- Fe₆Ge₂Si (space group P-62m): r²SCAN electric field gradient (EFG) Vzz at germanium nuclei 9.70 ×10²¹ V/m², asymmetry parameter η of the Ge EFG tensor 0.00, absolute value of the nuclear quadrupole coupling constant of germanium 46.0 MHz, highest NQR transition frequency for Ge 7.66 MHz, electric field gradient (EFG) Vzz at silicon nuclei -0.14 ×10²¹ V/m², asymmetry parameter η of the Si EFG tensor 0.00
- Na3PaNp2S6 (space group C2/m), 237Np Mössbauer spectrum: r²SCAN neptunium isomer shift referenced to NpAl₂ 23 mm/s
- Fr₃PuF₇ (space group Cm): r²SCAN plutonium site moment 3.52 Bohr magnetons
- Ca₃GdSb₃ (space group Cc): r²SCAN+rVV10 electron effective mass for density of states calculations 1.8 m_e, effective density of states in the conduction band at 300 K 6e+19 cm^-3, separation between the lowest conduction band and the next one of the same spin 0.02 eV, hole effective mass mh* 0.31 m_e, hole DOS effective mass 0.34 m_e, valence band effective density of states Nv at 300 K 5e+18 cm^-3
- LaMgSiH (space group P4/nmm): r²SCAN reflectance at 450 nm 55 %, reflectance at 550 nm 51 %, reflectance at 633 nm 52 %, reflectance at 650 nm 51 %
- Li₄PmTm₃Te₈ (space group R-3m): r²SCAN+rVV10 in-plane electron effective mass m*ab 0.39 m_e, electron effective mass me* along the c direction 0.54 m_e
- Ca₂Pt₃ZnAl₄ (space group P-4m2): r²SCAN calculated band gap including spin-orbit coupling 0.00 eV
- Ni8Ge2P (space group Immm): r²SCAN number of 3d electrons per nickel atom in filled states 8.9, DOS-weighted average of E − EF over occupied Ni 3d states -2.08 eV, number of 4s electrons per germanium atom in filled states 1.4, DOS-weighted average of E − EF over occupied Ge 4s states -10.21 eV, number of 4p electrons per germanium atom in filled states 3.2, DOS-weighted average of E − EF over occupied Ge 4p states -4.79 eV
- Cs₄As₂O₅ (space group Cm): r²SCAN+rVV10 average Bader charge of Cs 0.84 e, average Bader charge of As 1.60 e, average Bader charge of O -1.31 e
- CaThBr₆ (space group C2/m): r²SCAN+rVV10 shifted to the HSE06 gap absorption threshold for vertical transitions at α = 1 μm⁻¹ 5.03 eV, calculated excess of the optical onset over the energy gap 0.22 eV, absorption threshold for vertical transitions at α = 10 μm⁻¹ 5.16 eV, α_direct at λ = 589 nm 0.00 per μm, ideal PCE at 0.5 μm absorber thickness (direct transitions only) 0.0 %
- MgRh₄ZnAl₂ (space group P4/mmm): r²SCAN bare conduction-electron plasma energy Ep 5.98 eV, lowest principal unscreened plasma frequency 5.83 eV, lowest plasmon excitation energy 19.25 eV, plasmonic quality factor −ε1/ε2 at 633 nm 0.12, solar absorptance of an opaque sample 40 %, visible light transmittance of a 10 nm film 29 %
- NaBaYCl₆ (space group P-31c): r²SCAN+rVV10 shifted to the HSE06 gap n∞ 1.66, high-frequency dielectric constant 2.75, n(589 nm) 1.68, optical anisotropy Δn in the long-wavelength limit 0.005, double refraction for 589 nm light 0.005, Abbe coefficient 43